Formula, Symmetry, System, Functional, Calculated widest gap near the Fermi level [eV], Calculated gap between filled and empty levels [eV], experiment
SiO2, P1, "neutral O vacancy (site 1 of 8), 24-atom cell", HSE06@PBE, 6.175, 6.175, undoped SiO2 (phase not stated): band gap = 9.0 eV (300 K)